First-principles data

scalar-relativistic MP2 gives an isolated pair of neutral Y and Au atoms (lowest electronic state found, classical scattering by the repulsive part of the potential, by centre-of-mass energy) (remark: not checked against measurements) a momentum-transfer cross section (at 100 eV) of 5.15 Å².

scalar-relativistic ωB97M-V gives an isolated pair of neutral H and Cl atoms (lowest electronic state found, classical scattering by the repulsive part of the potential, by centre-of-mass energy) (remark: not checked against measurements) a momentum-transfer cross section (at 100 eV) of 0.731 Å², a momentum-transfer cross section (at 300 eV) of 0.299 Å², a momentum-transfer cross section (at 1000 eV) of 0.0834 Å² and a momentum-transfer cross section (at 3000 eV) of 0.0216 Å².

RPBE//r2SCAN+rVV10 predicts that the reaction Zr* + 4 F* + Si(CH3)3(OCH3)(g) → Zr vacancy + ZrF3(OCH3)(g) + SiF(CH3)3(g) at a top Zr atom (originally bonded to already come out onto the surface, 6.4 Å from its site, and has 6 F) on surface-fluorinated monoclinic ZrO₂(1̄11) (F coverage: 18.0 atoms/nm²) (reconstructed surface, 1.33 nm² cell) (remark: r2SCAN+rVV10 missed its lab check on which materials etch; the surface has many rebuilt forms, and lower ones may exist; the surface is metastable, as it has a lower form) has an overall reaction energy per atom removed of 0.70 eV.

transition-state theory on r2SCAN+rVV10 gives MoO2Cl2 adsorbed on a full inhibitor layer of trimethoxy(propyl)silane (bound by Si(nPr)(OMe)3 → SiC5H13O2* + CH2O* + ½ H2; 2.0 per nm²), less one molecule per cell, on bare Mo(110) surface (in-plane cell area 1.54 nm², pressure of the gas 10 Pa) (remark: not checked against measurements; with estimated vibrations) a log10 of the equilibrium fractional coverage by the intact molecule, ignoring reactions (400 °C) of 0.0.

optB88-vdW//rev-vdW-DF2 gives the reaction CH3NH2* → CH3NH* + H* on Si-terminated C54-TiSi2(111) (remark: the same calculation in rev-vdW-DF2 missed its lab check) an activation barrier from the adsorbed reactant of 0.84 eV and an energy of the transition state relative to the gas-phase reactant of -0.03 eV.

r²SCAN predicts that an O atom (bonded to 2 In, 1 Ga and 1 Zn; to 2 In and 1 Ga without the defect; 3.50 Å from the defect) at interstitial H (charge -1; as a hydroxyl; nearest metals Ga at 2.5 Å, In at 2.7 Å, In at 2.9 Å, In at 2.9 Å and Zn at 3.0 Å) in amorphous InGaZnO4 (remark: not checked against measurements; a learned potential made the glass; it may ionize in a larger cell; metals trap two of the electrons, and in HSE06 such forms are almost never as stable as charge +1; includes a lasting rearrangement of the glass; without the cell's charged background, about 0.2 eV higher per unit of positive charge; with the core hole its sign may differ) has an initial-state O 1s binding-energy shift (relative to its element's mean in the defect-free film) of -0.24 eV and an initial-state O 1s binding-energy shift (relative to the same atom without the defect) of 0.11 eV.

HSE gives La,Ti-codoped polar orthorhombic (Pca2_1) ZrO₂ with La on 6.25% and Ti on 3.12% of the cation sites and compensating vacancies on 1.56% of the O sites (stress-free, Zr₂₉La₂TiO₆₃ SQS supercell, one configuration) (remark: not checked against measurements) a mean optical permittivity of 4.66.

ωB97M-V/C-PCM//B3LYP-D4 with no outer waters and a literature proton hydration energy gives the aqueous equilibrium [VOF3(OH)(H2O)]⁻ ⇌ [VO2F3]²⁻ + H2O + H⁺ (remark: the same calculation in ωB97M-V/SMD missed its lab check) a pKa at 25 °C of 7.0.

CCSD(T) with measured sublimation enthalpies predicts that the reaction Rh(EtCp)(cod)(g) + 15 HCOOH(g) → Rh(s) + 30 CO(g) + 51/2 H2(g) (cod: 1,5-cyclooctadiene) has a reaction enthalpy at 298 K of 22.28 eV.

r2SCAN+rVV10 gives one Au atom on defect-free freestanding single-layer GaS (at its adsorption site) a Bader charge of Au of -0.12 e, a Hirshfeld moment of Au of 0.70 μB, a net spin moment of 1 μB and a shortest Au-S distance of 2.36 Å.

rev-vdW-DF2//r2SCAN+rVV10 predicts that the reaction [C2H3O2]* + WF6 → F* + [C2H3O2]WF5 at a full inhibitor layer of acetic acid (bound by AcOH + NH2* → C2H3O2* + NH3; 4.3 per nm²) on amorphous Si₃N₄ surface with 4.3 NH₂ nm⁻² and 4.3 NH nm⁻² (A = 1.16 nm² per cell) (remark: not checked against measurements; its edge-sharing tetrahedra may be unusually reactive; one patch of a glass that a learned potential made; the by-product is still bonded; the slab has a lower form) has a reaction energy (from the separated reactants to an intermediate that still holds the by-product) of 0.91 eV.

scalar-relativistic Hartree-Fock predicts that an isolated pair of neutral Nb and Cd atoms (lowest electronic state found, spin-unrestricted) (remark: unlike r2SCAN's) has a net number of unpaired spins (1.1 Å apart) of 5 and a net number of unpaired spins (1.2 Å apart) of 5.